First-principles data

bare α-Al2O3(1-102), surface Al atom (bonded to 5 O, and to S of the adsorbate; level with the adsorbate-free surface's top heavy atom) beside reacted H2S (split into SH (on Al) and H (on O)), coverage 0.82 per nm² by r2SCAN ΔSCF on r2SCAN+rVV10 geometries (remark: its lab check passed, but had no case like this; its calibration, in a metal, may not carry over; other products may be lower) → Al 2p3/2 core-level binding energy (CLBE, from the surface's pre-adsorption vacuum level, aligned to one measured peak) 79.00 eV